Task: estimate the r²SCAN on HSE06 geometries result for an iron substitutional on silicon in alpha-quartz SiO2 (charge +1, spin 3/2, about C2 symmetry, nucleus: O with 2 Si at 1.60 to 1.63 Å, 4.22 Å from the atom with the most spin, mean of 2 alike, the higher in isotropic coupling's size of 2 such) (remark: in a test radical the isotropic part was over 25% off the all-electron value).
Answer: isotropic hyperfine parameter a for ¹⁷O 0.49 MHz and uniaxial hyperfine constant b of the oxygen-17 nucleus (A∥ = a + 2b) 0.55 MHz

Task: estimate the PBEsol on HSE06 geometries result for the complex formed by a silicon substitutional on hafnium and the nitrogen interstitial in baddeleyite-type HfO2 (charge 0, spin 1/2, about C1 symmetry, nucleus: O with 1 Si at 1.85 Å and 3 Hf at 2.21 to 2.49 Å, 2.68 Å from the atom with the most spin) (remark: this charge is never the stable one).
Answer: isotropic hyperfine parameter a for ¹⁷O -3.98 MHz, uniaxial hyperfine constant b of the oxygen-17 nucleus (A∥ = a + 2b) -2.54 MHz, ¹⁷O NQCC -2.79 MHz and net unpaired spin inside the atomic Voronoi polyhedron 0.015 electrons

Task: estimate the r²SCAN on HSE06 geometries result for interstitial C in α-Al2O3 [R-3c] (charge +1, spin 1/2, about C1 symmetry, nucleus: O with 4 Al at 1.86 to 2.00 Å, 2.4 Å from the atom with the most spin) (remark: this charge is never the stable one; in a test radical the isotropic part was over 25% off the all-electron value).
Answer: isotropic hyperfine parameter a for ¹⁷O -35.1 MHz and uniaxial hyperfine constant b of the oxygen-17 nucleus (A∥ = a + 2b) -8.27 MHz